Simulation summary

Q: What does r2SCAN give for MgCdHgS3 (Cm)?
A: The electron effective mass m* is 0.18 m₀.

Q: What does HLE16 give for Be4S3O (Amm2)?
A: The electron effective mass m* is 0.63 m₀.

Task: estimate the BEEF-vdW result for Pb2Sn2SSe3 (Pmm2) (remark: doubtful: the gap is so narrow that the bands may be inverted).
Answer: electron effective mass m* 0.11 m₀

Task: estimate the MS1 result for Pb3ZnSTeSe2 (Amm2).
Answer: electron effective mass m* 0.31 m₀

Q: What does r2SCAN give for MgTiO3 (Cmcm)?
A: The electron effective mass m* is 1.21 m₀.

Q: What does AM05 give for YGaOSe2 (P4/nmm)?
A: The electron effective mass m* is 0.77 m₀.

Q: What does r2SCAN give for YIn2AlN4 (Pmm2)?
A: The electron effective mass m* is 0.20 m₀.

Task: estimate the GLLB-SC result for B3N2P (I-4m2).
Answer: electron effective mass m* 0.45 m₀

Task: estimate the TASK result for In2SbAsS6 (Pmn21) (remark: doubtful).
Answer: electron effective mass m* 0.50 m₀

Task: estimate the WC result for Cs2SiCl6 (Fm-3m).
Answer: electron effective mass m* 0.70 m₀

Q: What does PBEsol+D3 give for Cs2AuH5 (I4mm)?
A: The electron effective mass m* is 0.68 m₀.

Q: What does PBEsol give for NaCu2PSeS3 (Cm) (remark: doubtful)?
A: The electron effective mass m* is 0.23 m₀.